First-principles data

r²SCAN run on monoclinic calcium platinum oxide Ca6Pt2O [#14] finished: mean Bader basin volume (Ca) = 16.8 Å³, mean Bader basin volume (Pt) = 55.0 Å³, mean Bader basin volume (O) = 16.9 Å³
r²SCAN run on rhombohedral barium rhodium rhenium oxide Ba4RhRe2O12 [#160] finished: magnetic moment = 0.05 μB per atom
r²SCAN run on tetragonal hafnium palladium arsenide HfPdAs [#139] finished: unscreened plasma energy of free electrons = 3.58 eV, least unscreened plasma energy over polarisations = 3.47 eV, lowest plasmon = 18.26 eV, sunlight absorbed by an opaque piece = 47 %, daylight through a 10 nm film = 22 %, width of hyperbolic range = 0.00 eV
r²SCAN run on CaLa5Au6 [Immm] finished: nearest neighbours (La–Au) = 3.20 Å, nearest neighbours (Ca–Au) = 3.28 Å
r²SCAN run on Mg2HfTiN4 [P2/m] finished: bulk modulus = 206 GPa
r²SCAN+rVV10 run on Li2AgLaBr6 [R3] finished: distance to the next valence band = 0.02 eV
r²SCAN run on tetragonal strontium iridium germanide SrIr2Ge2 [#139] finished: wavelength (dip in reflectance) = 490 nm, reflectance (dip in reflectance) = 36 %
r²SCAN+rVV10 run on C6H12O6 [P-1] finished: electron density of states mass = 2.3 m_e, effective density of conduction states at 300 K = 9e+19 per cm³, distance to the next conduction band = 0.25 eV, hole mass = 11 m_e, hole density of states mass = 9.9 m_e, effective density of valence states at 300 K = 7.9e+20 per cm³
r²SCAN run on orthorhombic Zr-Rh-Ir compound Zr3Rh2Ir [#65], iridium-193 Mössbauer spectra finished: isomer shift against Ir metal (Ir) = 2.03 mm/s
r²SCAN+rVV10 run on hexagonal ordered BaPdSb0.5As0.5 [#187] finished: elastic constant (C11) = 113 GPa, elastic constant (C12) = 74.5 GPa, elastic constant (C13) = 30.8 GPa, elastic constant (C33) = 82.7 GPa, elastic constant (C44) = 25.4 GPa
r²SCAN run on orthorhombic Pt-Au-Zn compound Pt2AuZn8 [#71] finished: colour CIELAB (L*) = 87, colour CIELAB (a*) = 0.00, colour CIELAB (b*) = 14, colour CIELAB (C*) = 14
r²SCAN run on tetragonal La-Mg-Ag compound La5Mg4Ag [#123] finished: bulk modulus = 38 GPa
r²SCAN run on Ni4CoFeS8 [F-43m] finished: magnetic moment = 0.17 μB per atom
r²SCAN+rVV10 run on tetragonal strontium copper gold antimonide Sr2CuAu3Sb4 [#115] finished: mean interband ε2 from 800 to 2500 nm = 15
r²SCAN+U run on cubic cobalt fluoride [#205] finished: electron effective mass = 8.70 electron masses
r²SCAN run on rhombohedral sodium manganese niobium sulfide Na4Mn3NbS8 [#166] finished: nearest neighbours (Mn–S) = 2.48 Å, nearest neighbours (Nb–S) = 2.49 Å, nearest neighbours (Na–S) = 2.80 Å